Calculated properties

1. strontium scandate in #227: Boltzmann equation in the hybrid HSE06 coherence fraction κC/κL at 300 K (HSE06, BTE) 9.21 %, ratio of largest to smallest principal lattice thermal conductivity at 300 K from the phonon Boltzmann equation at the HSE06 level 1.00, phonon thermal conductivity κph at 300 K in the direction of poorest heat conduction, calculated with HSE06 8.10 W/mK, HSE06-BTE average phonon linewidth normalized by frequency at 300 K 2.81 %, average lattice thermal conductivity at 300 K from the Boltzmann transport equation (HSE06) 8.10 W/mK
2. monoclinic Gd2MoO6: Boltzmann equation in the hybrid HSE06 coherence fraction κC/κL at 300 K (HSE06, BTE) 23.15 %, mode-averaged phonon linewidth normalized by frequency at 300 K with the HSE06 hybrid functional 2.7 %
3. CaY2BeO5 in #33: Boltzmann equation in the hybrid HSE06 coherence fraction κC/κL at 300 K (HSE06, BTE) 33.45 %, ratio of largest to smallest principal lattice thermal conductivity at 300 K from the phonon Boltzmann equation at the HSE06 level 1.13, κL along the lowest-κ direction at 300 K (HSE06, BTE) 2.04 W/mK, HSE06-BTE average phonon linewidth normalized by frequency at 300 K 3.60 %, HSE06 lattice thermal conductivity κ_lat at 300 K, averaged over x, y and z 2.18 W/mK
4. BaLa2ZnO5 in I4/mcm: Boltzmann equation in the hybrid HSE06 coherence fraction κC/κL at 300 K (HSE06, BTE) 24.08 %, ratio of largest to smallest principal lattice thermal conductivity at 300 K from the phonon Boltzmann equation at the HSE06 level 1.12, κL along the lowest-κ direction at 300 K (HSE06, BTE) 2.00 W/mK, HSE06-BTE average phonon linewidth normalized by frequency at 300 K 4.31 %, HSE06 lattice thermal conductivity κ_lat at 300 K, averaged over x, y and z 2.08 W/mK
5. rocksalt strontium polonide: Boltzmann equation in the hybrid HSE06 coherence fraction κC/κL at 300 K (HSE06, BTE) 0.67 %, ratio of largest to smallest principal lattice thermal conductivity at 300 K from the phonon Boltzmann equation at the HSE06 level 1.00, phonon thermal conductivity κph at 300 K in the direction of poorest heat conduction, calculated with HSE06 5.60 W/mK, HSE06-BTE average phonon linewidth normalized by frequency at 300 K 1.40 %, average lattice thermal conductivity at 300 K from the Boltzmann transport equation (HSE06) 5.60 W/mK
6. Ba2V3O9 in #4: Boltzmann equation in the hybrid HSE06 coherence fraction κC/κL at 300 K (HSE06, BTE) 42.67 %, HSE06-BTE average phonon linewidth normalized by frequency at 300 K 5.01 %
7. CdIn4As4Se in #160: Boltzmann equation in the hybrid HSE06 coherence fraction κC/κL at 300 K (HSE06, BTE) 1.00 %, ratio of largest to smallest principal lattice thermal conductivity at 300 K from the phonon Boltzmann equation at the HSE06 level 1.34, κL along the lowest-κ direction at 300 K (HSE06, BTE) 8.73 W/mK, HSE06-BTE average phonon linewidth normalized by frequency at 300 K 1.30 %, HSE06 lattice thermal conductivity κ_lat at 300 K, averaged over x, y and z 10.7 W/mK
8. GaAlSb2 in #115: Boltzmann equation in the hybrid HSE06 coherence fraction κC/κL at 300 K (HSE06, BTE) 0.06 %, ratio of largest to smallest principal lattice thermal conductivity at 300 K from the phonon Boltzmann equation at the HSE06 level 1.11, κL along the lowest-κ direction at 300 K (HSE06, BTE) 42.99 W/mK, HSE06-BTE average phonon linewidth normalized by frequency at 300 K 0.40 %, average lattice thermal conductivity at 300 K from the Boltzmann transport equation (HSE06) 46.04 W/mK, average lattice thermal conductivity at 300 K for a grain size of 20 nm (HSE06) 4.04 W/mK